Computed values

monocation [Zr(H₃SiO₄)(OH)₂(H₂O)₃]⁺ in water solution, distorted octahedral, singlet, ligand bound by 1 O, protonated at O ×3; ligand, in any protonation state: silicate
functional: B3LYP-D4/C-PCM with no outer waters
Zr–O bond distance to the ligand: 2.016 Å
Zr–OH distance: 1.971 Å
shortest zirconium–water bond length: 2.285 Å
longest Zr–water bond distance: 2.310 Å